First-principles data

When cleavage through a sheet of Cd on Rh sites in the (111) plane of Rh (Fm-3m) (4.0 Cd per nm² or 1 per 4 primitive cells of the plane, neutral cell, cut between atomic planes 2.19 Å apart, with Cd on the relaxed surface after cleaving) is calculated with DFT-r2SCAN (remark: r2SCAN probably overstates the clean faces' magnetism), the Bader charge of Cd is 0.41 e, the shortest Cd-Rh distance is 2.754 Å and the height of Cd above the outermost host atom is 0.60 Å.
When Cd adatom on a free-standing 1H-MoTe2 monolayer containing a single top-layer Te vacancy (where it lands from below) is calculated with r2SCAN+rVV10, the Bader charge of Cd is 0.05 e, the Hirshfeld moment of Cd is 0.00 μB, the net spin moment is 0.0 μB and the shortest Cd-Te distance is 3.63 Å.
When cleavage through a sheet of Cd on Mo sites in the (100) plane of Mo (Im-3m) (2.52 Cd per nm² or 1 per 4 primitive cells of the plane, neutral cell, cut between atomic planes 1.58 Å apart, with Cd on the relaxed surface after cleaving) is calculated with DFT-r2SCAN (remark: r2SCAN probably overstates the clean faces' magnetism), the Bader charge of Cd is -0.16 e, the shortest Cd-Mo distance is 2.94 Å and the height of Cd above the outermost host atom is 0.55 Å.
We ran DFT-r2SCAN on Cd migration by the vacancy mechanism in Ti2AlC (P63/mmc) (on Al's site, paired with a vacancy of Al) and found that its Bader charge of Cd (in the lowest state) is -1.12 e, its magnetic moment of Cd (in the lowest state) is 0 μB, its relaxation volume (in the lowest state) is 4.2 Å³, its shortest Cd-Ti distance (in the lowest state) is 2.89 Å and its shortest Cd-Al distance (in the lowest state) is 3.09 Å.